Q: What does RPBE-D3//r2SCAN+rVV10 give for Hf(NEtMe)4 adsorbed on amorphous Al2O3 with 7.2 OH per nm² (coverage 0.45 per nm², intact) (remark: not checked against measurements; one small patch, and a learned potential made the glass; the surface is metastable, as it has a lower form; at best metastable, as a reacted form is lower in r2SCAN+rVV10)?
A: The E_ad (negative values indicate attraction to the surface) is -1.80 eV.

Q: What does r2SCAN+rVV10 give for atomic O adsorbed on bare bixbyite In2O3(111) (coverage 0.56 per nm²) (remark: not checked against measurements; a bond of the surface opens)?
A: The E_ad (negative values indicate attraction to the surface) is -2.21 eV and the E_ads (vs. ½ O₂) is 0.62 eV.

Q: What does r2SCAN+rVV10 give for C₂H₆ on fluorinated monoclinic ZrO₂(-111) with 18.0 F/nm² (coverage 0.75 per nm², intact) (remark: not checked against measurements; the surface is metastable, as it has a lower form)?
A: The E_ad (negative values indicate attraction to the surface) is -0.27 eV.

Task: estimate the ωB97M-V//r2SCAN+rVV10 result for F₂ adsorbed on Si-CH₃-terminated a-SiO₂ (4.1 Si-CH₃ nm⁻²) (coverage 0.69 per nm², intact) (remark: not checked against measurements; one small patch, and a learned potential made the glass; at best metastable, as a reacted form is lower in r2SCAN+rVV10).
Answer: E_ad (negative values indicate attraction to the surface) -0.14 eV

Task: estimate the RPBE-D3//r2SCAN+rVV10 result for atomic N adsorbed on hydroxylated monoclinic HfO₂(001) (bridging OH: 7.6 nm⁻²) (coverage 0.95 per nm²) (remark: not checked against measurements; a bond of the surface opens).
Answer: E_ad (negative values indicate attraction to the surface) -1.65 eV and E_ads (vs. ½ N₂) 3.41 eV

Task: estimate the HSE06-D3//r2SCAN+rVV10 result for NH3 adsorbed on GaN(0001), with H on three in four of the top Ga atoms (coverage 0.95 per nm², intact) (remark: not checked against measurements; the slab has an unscreened polarization field).
Answer: E_ad (negative values indicate attraction to the surface) -2.01 eV

Q: What does ωB97M-V//r2SCAN+rVV10 give for HCl/Si(110):H, with each top-layer Si bonded to a single H (coverage 0.80 per nm², intact) (remark: not checked against measurements)?
A: The E_ad (negative values indicate attraction to the surface) is -0.14 eV.

Task: estimate the r2SCAN+rVV10//rev-vdW-DF2 result for the Al(N(CH₃)₂)2Br adsorbate on the aluminum-terminated (110) face of gamma-TiAl (remark: the same calculation in rev-vdW-DF2 missed its lab check; the slab's lower magnetic state isn't used).
Answer: adsorption energy, with more negative values meaning stronger binding -3.07 eV and formation energy relative to Al(s), HBr(g), CH₄(g), NH₃(g) and H₂(g) -0.43 eV

Task: estimate the optB88-vdW//rev-vdW-DF2 result for SiCl3OCH(CH3)2 adsorbed on Si/Ti-terminated Ti5Si3(0001) (remark: the same calculation in rev-vdW-DF2 missed its lab check; the program warned about an electronic state; some starts fell apart, so it may be short-lived).
Answer: adsorption energy, with more negative values meaning stronger binding -2.61 eV and ΔE_f (references: CH₄(g), H₂O(g), SiH₄(g), HCl(g), H₂(g)) -4.04 eV

Q: What does r2SCAN+rVV10//rev-vdW-DF2 give for Si-terminated hexagonal MoSi₂(10-11) with adsorbed C₂H₆ (remark: the same calculation in rev-vdW-DF2 missed its lab check)?
A: The adsorption energy, with more negative values meaning stronger binding is -0.25 eV and the formation energy with CH₄(g) and H₂(g) as reference states is 0.55 eV.

Q: What does RPA@PBEsol//r2SCAN+rVV10 give for atomic Cl adsorbed on clean Ir(111) (coverage 0.98 per nm²) (remark: not checked against measurements)?
A: The E_ad (negative values indicate attraction to the surface) is -2.67 eV.

Q: What does r2SCAN+rVV10 give for Mo(CO)₆ on an otherwise clean W(110) surface (coverage 0.88 per nm², intact) (remark: this method missed its lab check; at best metastable, as a reacted form is lower in r2SCAN+rVV10)?
A: The E_ad (negative values indicate attraction to the surface) is -5.16 eV.

Task: estimate the vdW-DF2 result for Mo(C₆H₆)₂ over a complete fcc-hollow H adlayer on Co(0001) (coverage 1.19 per nm², intact) (remark: not checked against measurements).
Answer: E_ad (negative values indicate attraction to the surface) -0.92 eV

Task: estimate the RPA+rSE@PBEsol//r2SCAN+rVV10 result for HCl adsorbate on the (110) face of fluorinated rutile TiO₂, 5.2 terminal F/nm² and 5.2 bridging F/nm² (coverage 0.87 per nm², intact) (remark: not checked against measurements; depends on the slab's thickness; the surface is metastable, as it has a lower form).
Answer: E_ad (negative values indicate attraction to the surface) -0.22 eV

Q: What does optB88-vdW//rev-vdW-DF2 give for MoCl₅ adsorbed on O-precovered Mo(110) with 10.7 O atoms per nm² (1.12 nm² cell) (remark: the same calculation in rev-vdW-DF2 missed its lab check on clean surfaces; the layer rearranges into a higher form than its reference, and a lower one may exist; it may split as it lands; the layer has a lower arrangement that the search missed)?
A: The adsorption energy, with more negative values meaning stronger binding is -2.71 eV.

Task: estimate the r2SCAN+rVV10//rev-vdW-DF2 result for H₂O adsorbed on the Si-terminated NiSi₂(111) surface (remark: the same calculation in rev-vdW-DF2 missed its lab check).
Answer: adsorption energy, with more negative values meaning stronger binding -0.35 eV

Task: estimate the RPBE-D3//r2SCAN+rVV10 result for Hf(NEtMe)4 adsorbed on bare Ge(100), with buckled dimers (p(2×2)) (coverage 0.39 per nm², intact) (remark: the same calculation in r2SCAN+rVV10 missed its lab check).
Answer: E_ad (negative values indicate attraction to the surface) -1.75 eV

Task: estimate the vdW-DF2 result for Me3Al on the unpassivated IrO₂(110) surface (coverage 0.83 per nm², intact) (remark: the same calculation in r2SCAN+rVV10 missed its lab check; the thin slab distorts; counts from the monomer, though the vapour can be largely dimers; at best metastable, as a reacted form is lower in r2SCAN+rVV10).
Answer: E_ad (negative values indicate attraction to the surface) -1.34 eV

Task: estimate the RPBE-D3//r2SCAN+rVV10 result for HCOOH on fluorinated wurtzite ZnO(10-10), surface F density 11.9 × 10¹⁴ cm⁻² (coverage 0.75 per nm², intact) (remark: not checked against measurements; the surface is metastable, as it has a lower form; at best metastable, as a reacted form is lower in r2SCAN+rVV10).
Answer: E_ad (negative values indicate attraction to the surface) -0.75 eV

Q: What does RPBE-D3//r2SCAN+rVV10 give for clean GaP(110) with adsorbed H₂S (coverage 0.80 per nm², intact) (remark: the same calculation in r2SCAN+rVV10 missed its lab check)?
A: The E_ad (negative values indicate attraction to the surface) is -0.81 eV.

Q: What does RPBE//rev-vdW-DF2 give for SiBr₃CH₃(ads) on TiSi₂(021) (C49 structure, Si termination, a < c < b) (remark: the same calculation in rev-vdW-DF2 missed its lab check)?
A: The adsorption energy, with more negative values meaning stronger binding is 0.20 eV and the formation energy (gas-phase reference states: CH₄, SiH₄, HBr, H₂) is -1.66 eV.

Task: estimate the r2SCAN+rVV10//rev-vdW-DF2 result for CH₃CHNCH₃ on Al/Ir-terminated IrAl(110) (remark: the same calculation in rev-vdW-DF2 missed its lab check).
Answer: adsorption energy, with more negative values meaning stronger binding -1.67 eV and ΔE_f (vs. CH₄(g), NH₃(g), H₂(g)) 2.23 eV

Task: estimate the r2SCAN+rVV10 result for Ta(NtBu)(NEt2)3 adsorbed on hydroxylated bixbyite Y2O3(111), with 3.1 bridging OH per nm² (coverage 0.52 per nm², intact) (remark: not checked against measurements).
Answer: E_ad (negative values indicate attraction to the surface) -1.49 eV

Task: estimate the rev-vdW-DF2 result for SiH₃F on Co/Si-terminated CoSi(100) (remark: this method missed its lab check; some starts fell apart, so it may be short-lived).
Answer: adsorption energy, with more negative values meaning stronger binding -1.16 eV and ΔE_f (vs. HF(g), SiH₄(g), H₂(g)) -2.27 eV

Q: What does RPBE-D3//r2SCAN+rVV10 give for the MoCl₅/β-Si₃N₄(0001) adsorption system with site densities of 6.0 per nm² for NH₂ and 6.0 per nm² for NH (coverage 0.67 per nm², intact) (remark: not checked against measurements; the gap nearly closes, so it's sensitive to the cell and method)?
A: The E_ad (negative values indicate attraction to the surface) is -1.45 eV.

Q: What does HSE06-D3//r2SCAN+rVV10 give for atomic O adsorbed on bare GaSb(110) (coverage 0.63 per nm²) (remark: the same calculation in r2SCAN+rVV10 missed its lab check)?
A: The E_ad (negative values indicate attraction to the surface) is -4.43 eV and the E_ads (vs. ½ O₂) is -1.71 eV.

Task: estimate the RPBE//rev-vdW-DF2 result for SiBr3N(CH3)2 adsorbed on Si-terminated NbSi2(10-12) (remark: the same calculation in rev-vdW-DF2 missed its lab check).
Answer: adsorption energy, with more negative values meaning stronger binding 0.56 eV and ΔE_f (references: CH₄(g), NH₃(g), SiH₄(g), HBr(g), H₂(g)) 0.48 eV

Task: estimate the vdW-DF2 result for adsorbed HI on the distorted bare c-TaN(100) surface (coverage 0.65 per nm², intact) (remark: the same calculation in r2SCAN+rVV10 missed its lab check; the thin slab distorts; the surface is metastable, as it has a lower form; at best metastable, as a reacted form is lower in r2SCAN+rVV10).
Answer: E_ad (negative values indicate attraction to the surface) -0.35 eV

Q: What does r2SCAN+rVV10 give for SiH(NMe2)3 adsorbed on Si0.5Ge0.5(100)-(2×1), with one H on each dimer atom (coverage 0.82 per nm², intact) (remark: not checked against measurements; one random arrangement of the alloy)?
A: The E_ad (negative values indicate attraction to the surface) is -0.59 eV.

Q: What does RPBE-D3//r2SCAN+rVV10 give for H2O adsorbed on a free sheet of graphene (coverage 0.77 per nm², intact)?
A: The E_ad (negative values indicate attraction to the surface) is -0.13 eV.

Q: What does optB88-vdW//rev-vdW-DF2 give for AlClI₂/θ-CuAl₂(001) (Al-terminated) (remark: the same calculation in rev-vdW-DF2 missed its lab check)?
A: The adsorption energy, with more negative values meaning stronger binding is -2.21 eV and the reaction energy to form it from solid aluminum and gaseous HCl, HI and H₂ is -5.26 eV.

Task: estimate the HSE06-D3//r2SCAN+rVV10 result for WOCl₄ on a suspended single layer of MoS₂ (coverage 0.72 per nm², intact) (remark: not checked against measurements).
Answer: E_ad (negative values indicate attraction to the surface) -0.93 eV